DFT results

columbite-type MgNb2O6, hydrogen interstitial defect, in the growth that favours it most
functional: r2SCAN with HSE06 band edges
formation energy at the VBM for charge state +1: -2.63 eV
formation energy at the VBM for charge state 0: 1.58 eV
formation energy at the VBM for charge state -1: 6.61 eV

RhSnS (P21/c, No. 14), hydrogen interstitial defect, in the growth that favours it most
functional: r2SCAN with HSE06 band edges
formation energy at the VBM for charge state +1: 0.97 eV
formation energy at the VBM for charge state 0: 1.49 eV

TaPtGa (F-43m, No. 216), hydrogen interstitial defect, in the growth that favours it most
functional: r2SCAN with HSE06 band edges
formation energy at the VBM for charge state +1: 0.72 eV
formation energy at the VBM for charge state 0: 2.19 eV
formation energy at the VBM for charge state -1: 3.08 eV

parawollastonite (CaSiO3) (P21/c, No. 14), native silicon interstitial, in the growth that favours it most
functional: r2SCAN with HSE06 band edges
formation energy at the VBM for charge state +4: -9.22 eV
formation energy at the VBM for charge state +3: -6.29 eV
formation energy at the VBM for charge state +2: -4.14 eV
formation energy at the VBM for charge state +1: 0.87 eV
formation energy at the VBM for charge state 0: 5.13 eV
formation energy at the VBM for charge state -1: 10.03 eV

orthorhombic Sb2Se3 (Pnma, No. 62), fluorine incorporated on the selenium sublattice, site 4c at 0.37 0.25 0.55, in the growth that favours it most
functional: r2SCAN+rVV10 with HSE06 band edges
remark: further charges may be stable
formation energy at the VBM for charge state +1: -0.19 eV
formation energy at the VBM for charge state 0: 0.90 eV
formation energy at the VBM for charge state -1: 1.83 eV

SrSnO3 (Imma, No. 74), lithium incorporated on the strontium sublattice, in the growth that favours it most
functional: r2SCAN with HSE06 band edges
remark: The perfect crystal gains by a distortion that a defect or a carrier set off in another calculation, so it is probably unstable at 0 K, and these numbers are for the undistorted form
formation energy at the VBM for charge state +2: 1.91 eV
formation energy at the VBM for charge state 0: 2.47 eV
formation energy at the VBM for charge state -1: 3.44 eV

ordered Cd0.5Zn0.5Te (R3m, No. 160), antisite tellurium on the zinc sublattice, in the growth that favours it most
functional: r2SCAN+rVV10 with HSE06 band edges
formation energy at the VBM for charge state +2: 1.20 eV
formation energy at the VBM for charge state +1: 1.18 eV
formation energy at the VBM for charge state 0: 1.54 eV
formation energy at the VBM for charge state -1: 2.69 eV
formation energy at the VBM for charge state -2: 3.88 eV

trigonal SbI3, aluminum incorporated on the antimony sublattice, in equilibrium with the phases into which the crystal would decompose
functional: r2SCAN+rVV10 with HSE06 band edges
remark: further charges may be stable
formation energy at the VBM for charge state 0: 0.28 eV
formation energy at the VBM for charge state -1: 2.61 eV
formation energy at the VBM for charge state -2: 5.09 eV

LiTlS (P4/nmm, No. 129), nitrogen incorporated on the sulfur sublattice, in the growth that favours it most
functional: r2SCAN+rVV10 with HSE06 band edges
formation energy at the VBM for charge state +3: 2.34 eV
formation energy at the VBM for charge state +2: 2.78 eV
formation energy at the VBM for charge state 0: 3.81 eV
formation energy at the VBM for charge state -1: 4.68 eV

Ba2Sr3As4 (P21/c, No. 14), barium-site vacancy, in the growth that favours it most
functional: r2SCAN+rVV10 with HSE06 band edges
remark: further charges may be stable
formation energy at the VBM for charge state -2: 2.95 eV

ordered SiSe0.5S1.5 (Cm, No. 8), aluminum incorporated on the silicon sublattice, in the growth that favours it most
functional: r2SCAN+rVV10 with HSE06 band edges
remark: further charges may be stable
formation energy at the VBM for charge state 0: 0.86 eV
formation energy at the VBM for charge state -1: 2.10 eV

sulvanite Cu3VS4 (P-43m), Cu vacancy, in the growth that favours it most
functional: r2SCAN with HSE06 band edges
formation energy at the VBM for charge state 0: 1.22 eV
formation energy at the VBM for charge state -1: 1.33 eV

Y2(CN2)3 (R-3c, No. 167), silicon incorporated on the nitrogen sublattice, in equilibrium with the phases into which the crystal would decompose
functional: r2SCAN with HSE06 band edges
remark: further charges may be stable
formation energy at the VBM for charge state +3: -0.12 eV
formation energy at the VBM for charge state +2: 2.27 eV
formation energy at the VBM for charge state +1: 3.88 eV
formation energy at the VBM for charge state 0: 6.10 eV
formation energy at the VBM for charge state -1: 9.27 eV

KZn4P3 (R-3m), P on Zn's site, site 6c at 0 0 0.41, in the growth that favours it most
functional: r2SCAN with HSE06 band edges
remark: further charges may be stable
formation energy at the VBM for charge state +3: 1.24 eV
formation energy at the VBM for charge state +2: 1.50 eV
formation energy at the VBM for charge state +1: 1.58 eV

stannite Cu2ZnGeS4, lithium incorporated on the zinc sublattice, in the growth that favours it most
functional: r2SCAN with HSE06 band edges
formation energy at the VBM for charge state 0: 0.80 eV
formation energy at the VBM for charge state -1: 0.88 eV

orthorhombic InVO4, oxygen-site vacancy, site 8f at 0 0.25 0.05, in the growth that favours it most
functional: r2SCAN with HSE06 band edges
remark: further charges may be stable
formation energy at the VBM for charge state +1: -0.61 eV
formation energy at the VBM for charge state 0: 2.31 eV
formation energy at the VBM for charge state -1: 6.07 eV

AuPS4 (P-1), interstitial Au, in the growth that favours it most
functional: r2SCAN+rVV10 with HSE06 band edges
remark: further charges may be stable
formation energy at the VBM for charge state +1: -0.33 eV

Sr3SbBO3 (P63/mmc), Sb vacancy, in the growth that favours it most
functional: r2SCAN with HSE06 band edges
formation energy at the VBM for charge state +2: -0.80 eV
formation energy at the VBM for charge state +1: 0.03 eV
formation energy at the VBM for charge state 0: 2.44 eV
formation energy at the VBM for charge state -1: 5.21 eV

Nb2SiTe4 (P21/c, No. 14), arsenic incorporated on the tellurium sublattice, site 4e at 0.38 0.52 0.62, in the growth that favours it most
functional: r2SCAN+rVV10 with HSE06 band edges
formation energy at the VBM for charge state +1: 1.05 eV
formation energy at the VBM for charge state 0: 0.61 eV
formation energy at the VBM for charge state -1: 0.70 eV

LiZn(CO3)(OH) (Pmn21, No. 31), antisite lithium on the zinc sublattice, in the growth that favours it most
functional: r2SCAN with HSE06 band edges
remark: further charges may be stable
formation energy at the VBM for charge state 0: 1.25 eV
formation energy at the VBM for charge state -1: 3.41 eV

Cu2CdGeTeSe3 (Cm), Cu vacancy, in the growth that favours it most
functional: r2SCAN+rVV10 with HSE06 band edges
formation energy at the VBM for charge state 0: 0.48 eV
formation energy at the VBM for charge state -1: 0.52 eV

NaBr·2H2O (P21/c), O vacancy, site 4e at 0.21 0.69 0.83, in the growth that favours it most
functional: r2SCAN+rVV10 with HSE06 band edges
remark: further charges may be stable
formation energy at the VBM for charge state +2: -0.36 eV
formation energy at the VBM for charge state 0: 1.70 eV

ordered Cd0.25Zn0.75Se (Amm2, No. 38), lithium incorporated on the cadmium sublattice, in the growth that favours it most
functional: r2SCAN+rVV10 with HSE06 band edges
formation energy at the VBM for charge state +1: 1.24 eV
formation energy at the VBM for charge state 0: 0.90 eV
formation energy at the VBM for charge state -1: 0.96 eV

Cd2BeO3 (Cmc21, No. 36), aluminum incorporated on the beryllium sublattice, in the growth that favours it most
functional: r2SCAN with HSE06 band edges
remark: further charges may be stable; Its formation energy is below zero at every Fermi level, so either the crystal takes up this defect in bulk, or a competing phase that would limit it isn't listed
formation energy at the VBM for charge state +1: -2.53 eV
formation energy at the VBM for charge state 0: -0.41 eV

Ca3Ga2P4 (C2/c), Ga vacancy, in the growth that favours it most
functional: r2SCAN with HSE06 band edges
remark: further charges may be stable
formation energy at the VBM for charge state +3: 2.15 eV
formation energy at the VBM for charge state +2: 2.21 eV
formation energy at the VBM for charge state +1: 1.92 eV
formation energy at the VBM for charge state -1: 2.66 eV
formation energy at the VBM for charge state -2: 3.47 eV
formation energy at the VBM for charge state -3: 4.08 eV

ordered MgSn0.5Si0.5P2 (I-4, No. 82), antisite tin on the magnesium sublattice, site 2a at 0 0 0, in the growth that favours it most
functional: r2SCAN with HSE06 band edges
formation energy at the VBM for charge state +2: -1.61 eV
formation energy at the VBM for charge state 0: 1.75 eV

KCu2NbSe4 (Ama2, No. 40), iron incorporated on the niobium sublattice, in the growth that favours it most
functional: r2SCAN+rVV10 with HSE06 band edges
formation energy at the VBM for charge state +1: 0.21 eV
formation energy at the VBM for charge state 0: 0.56 eV
formation energy at the VBM for charge state -1: 1.46 eV
formation energy at the VBM for charge state -2: 2.88 eV

ordered Mg0.5Hg0.25Zn0.25Se (I-42m, No. 121), lithium incorporated on the zinc sublattice, in the growth that favours it most
functional: r2SCAN+rVV10 with HSE06 band edges
remark: further charges may be stable
formation energy at the VBM for charge state +1: 0.63 eV
formation energy at the VBM for charge state -1: 1.46 eV

K2NiF4-type Ca2SiO4 (I4/mmm, No. 139), native calcium interstitial, in the growth that favours it most
functional: r2SCAN with HSE06 band edges
remark: further charges may be stable
formation energy at the VBM for charge state +2: -0.34 eV
formation energy at the VBM for charge state +1: 4.81 eV
formation energy at the VBM for charge state 0: 10.45 eV

ordered GaSb0.125As0.875 (F-43m, No. 216), carbon incorporated on the arsenic sublattice, site 24g at 0.0 0.25 0.25, in the growth that favours it most
functional: r2SCAN with HSE06 band edges
formation energy at the VBM for charge state 0: 2.12 eV
formation energy at the VBM for charge state -1: 2.15 eV

Na4CdU3N8 (R-3m, No. 166), hydrogen interstitial defect, in the growth that favours it most
functional: r2SCAN with HSE06 band edges
formation energy at the VBM for charge state +1: -0.54 eV
formation energy at the VBM for charge state 0: 1.24 eV
formation energy at the VBM for charge state -1: 3.37 eV

AcBi3S6 (P21/m, No. 11), native sulfur interstitial, in the growth that favours it most
functional: r2SCAN+rVV10 with HSE06 band edges
remark: further charges may be stable
formation energy at the VBM for charge state +4: -1.14 eV
formation energy at the VBM for charge state +3: -0.88 eV
formation energy at the VBM for charge state +2: -0.56 eV
formation energy at the VBM for charge state +1: 0.84 eV
formation energy at the VBM for charge state 0: 1.22 eV
formation energy at the VBM for charge state -1: 3.41 eV